Calculated properties

With DFT-r2SCAN, we obtain for RhPt2Al3 (P4/mmm, tetragonal) a Vzz(Pt) of 4.96 ×10²¹ V/m² and a ηQ(Pt) of 0.00. With DFT-r2SCAN, we obtain for the Hf0.3Ti0.7O2/InSb heterojunction (remark: a learned potential made the glass; this method failed its lab check) a density ρ of the insulating film of 4.977 g/cc and an ion-clamped dielectric constant of the insulator of 4.516. Calculations on Y3Mg3PdAu2 (P-62m, hexagonal) with DFT-r2SCAN yield an Au NQCC (absolute value) of 207 MHz and a highest Au NQR frequency of 104 MHz. With DFT-r2SCAN, we obtain for KSbB2O6 (Cc) (at 300 K) a percentage contribution of four-phonon processes to the scattering of heat-carrying phonons of 8 and a percentage of κ_lat carried by phonon coherences of 11. With HSE06 + spin-orbit coupling, we obtain for Ba5Bi2OTe (P4/mmm, tetragonal) an intrinsic Seebeck coefficient at 300 K with DOS scattering of 161 μV K⁻¹, an intrinsic Seebeck coefficient at 600 K with DOS scattering of 118 μV K⁻¹ and an intrinsic Seebeck coefficient at 900 K with DOS scattering of 114 μV K⁻¹. With DFT-r2SCAN, we obtain for VNiPt (Pmmm) an elastic anisotropy (universal index) of 1.0. Calculations on BaMnIrP2 (I-4m2, tetragonal) with DFT-r2SCAN yield a Néel temperature of 340 K and a magnon band width of 155 meV. Calculations on a substitutional Sb impurity at the Ge site (Sb_Ge) in orthorhombic BaGeO3 (growth conditions giving the lowest defect formation energy) with r2SCAN with HSE06 band edges yield a defect formation enthalpy with the Fermi energy at midgap of 1.02 eV. Calculations on HfNb3S6 (P6322) with DFT-r2SCAN yield a Vzz(Hf) of -16.6 ×10²¹ V/m², a ηQ(Hf) of 0.19, a Hf NQCC (absolute value) of 1355 MHz, a highest Hf NQR frequency of 289 MHz, a Vzz(S) of 1.81 ×10²¹ V/m² and a ηQ(S) of 0.21. With r2SCAN + spin-orbit coupling, we obtain for electrons in LuTe3 (Cmcm) (remark: The undoped crystal's own electrons and holes change the coefficient by 10 μV/K or more up to 10²¹ per cm³ at 300 K, up to 10²¹ at 600 K and up to 10²¹ at 900 K, and the second set's often at heavier doping and lower temperature too. Those values hang on the overlap, and on giving electrons and holes the same relaxation time. r2SCAN can close a real gap) a thermopower at 300 K for a doping level of 1e+20 cm⁻³ of -3 μV K⁻¹. With r2SCAN + spin-orbit coupling, we obtain for holes in Ba2ZnZrS5 (Cmc21) (remark: The undoped crystal's own electrons and holes change the coefficient by 10 μV/K or more up to 10¹⁸ per cm³ at 900 K, and the second set's often at heavier doping and lower temperature too. Those values hang on the gap, and on giving electrons and holes the same relaxation time. r2SCAN usually makes a gap too narrow. HSE06 gives these bands a gap of 1.78 eV) a maximum PF/τ at 600 K of 16 ×10¹⁰ W/(m K² s). With DFT-r2SCAN, we obtain for Sr2Ga (C2/m, monoclinic) a ρλ product along the least favorable axis of 82.3 ×10⁻¹⁶ Ω m². With DFT-r2SCAN, we obtain for the 197Au Mössbauer parameters of Sr5Pd2Au2 (Cmce, orthorhombic) a ΔEQ(Au) of -0.17 mm/s, a Vzz(Au) of -1.60 ×10²¹ V/m² and a ηQ(Au) of 0.21. Calculations on Cr5Ir (Cmmm) with DFT-r2SCAN yield a Vzz(Ir) of 10.4 ×10²¹ V/m², a ηQ(Ir) of 0.30, an Ir NQCC (absolute value) of 205 MHz and a highest Ir NQR frequency of 104 MHz. Calculations on Sc3Mg3Pd2Au (P-62m, hexagonal) with DFT-r2SCAN yield a Vzz(Au) of 10.7 ×10²¹ V/m², a ηQ(Au) of 0.00, an Au NQCC (absolute value) of 141 MHz and a highest Au NQR frequency of 70.7 MHz. Calculations on LaAuIn (Pnma, orthorhombic) with DFT-r2SCAN yield a Vzz(Au) of 14.7 ×10²¹ V/m² and a ηQ(Au) of 0.34. With r2SCAN+rVV10, we obtain for SnGeSe4 (P-42c) a vibrational contribution to the free energy at 200 K of -5 meV per atom. Calculations on the R-3 ZnGeO3(0001)/Fm-3m PbS(111) interface with r2SCAN+rVV10 with HSE06 band edges yield a band offset CBM(ZnGeO3) − CBM(PbS) of 0.94 eV. With r2SCAN with HSE06 band edges, we obtain for a substitutional Sb impurity at the Sn site (Sb_Sn) in Mg6SnO8 (Fm-3m, cubic) (growth conditions giving the lowest defect formation energy) (remark: further charges may be stable; The perfect crystal gains by a distortion that a defect or a carrier set off in another calculation, so it is probably unstable at 0 K, and these numbers are for the undistorted form) a defect formation enthalpy with the Fermi energy at midgap of -0.61 eV. With r2SCAN+rVV10 with HSE06 band edges, we obtain for the Cmcm CaPtO3(010)/R-3m YOF(0001) interface a band offset VBM(CaPtO3) − VBM(YOF) of 4.21 eV and a band offset CBM(CaPtO3) − CBM(YOF) of 0.65 eV. Calculations on Hg2In2ZrCl6 (C2/m, monoclinic) with r2SCAN+rVV10 shifted to the HSE06 gap yield a direct absorption coefficient at 589 nm of 7.0 per μm. Calculations on itsiite (Ba2CaSi4B2O14) (at a temperature of 300 K) with DFT-r2SCAN yield a percentage contribution of four-phonon processes to the scattering of heat-carrying phonons of 9 and a percentage of κ_lat carried by phonon coherences of 27. With r2SCAN + spin-orbit coupling, we obtain for n-type carriers in Ge4As2Te7 (R-3m, rhombohedral) (remark: The undoped crystal's own electrons and holes change the coefficient by 10 μV/K or more up to 10¹⁹ per cm³ at 300 K, up to 10²⁰ at 600 K and up to 10²⁰ at 900 K, and the second set's often at heavier doping and lower temperature too. Those values, of which some even have their sign reversed, hang on the gap, and on giving electrons and holes the same relaxation time. r2SCAN can close a real gap) a (PF/τ)_max (300 K, abs(S) ≥ 100 μV/K) of 8.6 ×10¹⁰ W/(m K² s). Calculations on Sr2Mg6Au3 (P-62m, hexagonal) with DFT-r2SCAN yield an Au NQCC (absolute value) of 116 MHz and a highest Au NQR frequency of 59.5 MHz.